Pd5ZrCa4 (P4/mmm)
functional: DFT-PBEsol
remark: without LO-TO splitting
highest optical phonon frequency at Γ: 216 1/cm

Zn3Mg2S5 (I-4m2), (100)-oriented surface, 5.8 Å film
functional: DFT (LDA)
electron affinity: 3.4 eV

RuIrScAs2 (F222)
functional: hybrid DFT (HSE06)
remark: doubtful: it includes the strain energy of another functional's geometry
mixing energy relative to ScRu2As2 and ScIr2As2 in the I4/mmm structure: -29.68 meV atom⁻¹

CrW3V4 (P4/mmm), point defect Cr_V[0] (8-fold site), 32-atom cell
functional: DFT-PBEsol
electronic DOS in a window of about ±0.4 eV centered on the Fermi energy: 0.847 states/eV per atom

Ga2Cu4MnTi (P4/mmm), point defect W_Ti, 1 in 4
functional: DFT (LDA)
electronic DOS in a window of about ±0.4 eV centered on the Fermi energy: 0.406 states/eV per atom
electron spin polarization in an energy window around EF: 1.08 %
total magnetic moment per cell: 15.53 μB
maximum spin magnetic moment on a single atom: 3.414 μB

SnPd8 (I4/mmm), (110)-oriented surface, 5.9 Å film
functional: TM
remark: doubtful: it includes the strain energy of another functional's geometry
surface energy σ: 2.1 J/m^2

AuCsSe2S (C2/c), (001)-oriented surface, 3.5 Å film
functional: MS0
ionization energy: 5.0 eV

AlFeF6 (P-31c), point defect V_Al[0], 48-atom cell, from the pure elements
functional: DFT (r2SCAN)
remark: doubtful
E_f: 15.9 eV